[LDA] Ti3WZn2 [No. 123], constrained to the Ti3WAl2 lattice: calculated band gap = 0.00 eV
[HSE06] AlBIn2P4 [No. 38]: calculated band gap = 1.01 eV
[PBEsol] BiHgOTe [No. 67], external pressure of 1.5 GPa: calculated band gap = 0.00 eV
[HSE06] As2BaBe2 [No. 139]: calculated band gap = 0.75 eV
[r2SCAN] HITeZr [No. 160]: calculated band gap = 1.48 eV
[r²SCAN-L] Pd2Ta3 [No. 139], (001) plane strained biaxially by +1%: calculated band gap = 0.00 eV
[HSE06] La2O6SrZr [No. 146]: calculated band gap = 5.74 eV
[HSE06] Hf2Mg3O9Zr [No. 65]: calculated band gap = 2.40 eV
[MS0] BC8 silicon: calculated band gap = 0.00 eV; vs experiment: band gap 0.03 eV (BC8, direct)
[TASK] BaMg2O3 [Immm], at 4 GPa: calculated band gap = 4.70 eV
[DD-RSH-CAM] Ga2InN3 [No. 119], uniaxial strain ε = -1.5% along [001] (remark: doubtful: the k-mesh, or the interpolation on it, may be too coarse): calculated band gap = 1.88 eV
[PBEsol] Al4FeNi3 [No. 123], under biaxial strain of +2.4% in the (100) plane, other dimensions fixed: calculated band gap = 0.00 eV